Computed values

When orthorhombic Pt3Ni3Si2 [Pmmm] is calculated with DFT (PBE), the V/N is 12.9 A^3/atom.